Computed values

formula  space group  system  functional  remark  result  experiment
ordered W0.5Mo0.5Se0.25Te1.75  No. 6  -  vdW-DF-C09  -  mean density of states in a window of roughly ±0.4 eV centred on E_F 0.307 states/eV per atom  -
Mn2 P1 Sb1 Se6  No. 146  -  DFT (LDA)  -  net magnetization 0.79 μ_B/atom  -
KMgAs  P63mc  (11-20) surface, 8.9 Å film  DFT (PBE)  -  calculated smallest valence-to-conduction band gap at the same k-point 0.592 eV  -
ordered Si2.5Ge0.5N4  No. 6  C-on-N substitution (CN) (site 1 of 8), on 1 of 16 sublattice sites  DFT (PBEsol)  -  total spin moment per cell 1 μ_B; maximum spin magnetic moment on a single atom 0.382 μ_B  -
Ga4 N6 Sc1 Y1  No. 8  -  SevenNet-l3i5 (machine-learned potential)  -  G_VRH 58.62 GPa; Young's modulus (Voigt–Reuss–Hill average) 155.6 GPa  -
W  Im-3m  (111) surface, 7.3 Å film  EAM (force field)  -  γ_surf 3.33 J/m2  W (Im-3m): mean surface energy 2.9 J/m² (crystal-vapor)
Ag1 Au1  No. 166  (10-10) surface plane, film 5.1 angstroms in thickness  EAM (force field)  -  γ_surf 1.05 J/m2  -
zinc-blende AlAs  F-43m  Mg substituting for Al, 1 in 16  DFT (r2SCAN)  -  a-axis lattice constant 5.695 Å; mean dopant–neighbour distance over the 4 closest atoms 2.566 Å; change in average atomic volume 0.960 %  -
2H-SiC  P63mc  Ge substituting for C, 1 in 18  DFT (r2SCAN)  -  substitutional energy 4.60 eV  -
CsCl-type caesium hydride  No. 221  (110) surface plane, film 10.9 angstroms in thickness  DFT (r2SCAN)  -  electron affinity χ 0.39 eV  -
Ag11CuSn4  Fmm2  neutral Sn vacancy (site 1 of 2), 32-atom cell, from the pure elements  DFT (LDA)  doubtful: it includes the strain energy of another functional's geometry  formation energy E_f 1.96 eV  -
ordered Si0.5Sn0.5  No. 194  (0001) surface plane, H-passivated thin film, t = 20.7 Å  HSE06@PBE  -  calculated smallest valence-to-conduction band gap at the same k-point 0.947 eV  -
P (elemental phosphorus)  -  substitutional Zn (ZnP) in a sheet, on 1 of 32 sublattice sites  hybrid DFT (HSE06)  -  valence band maximum below the vacuum level 5.94 eV  -
C1 Ge5 Si6  No. 8  Al-on-Si substitution (AlSi) (site 3 of 6), on 1 of 18 sublattice sites  DFT (LDA)  -  substitutional energy 0.30 eV  -
GaTe (gallium monotelluride)  -  neutral Ga-on-Te antisite (GaTe) in a sheet, cell size N_atoms = 36  DFT (r2SCAN)  -  maximum spin magnetic moment on a single atom 0.118 μ_B  -
CdTe (cadmium(II) telluride)  -  Mn-on-Cd substitution (MnCd), on 1 of 16 sublattice sites  hybrid DFT (HSE06)  doubtful  total spin moment per cell 5 μ_B  -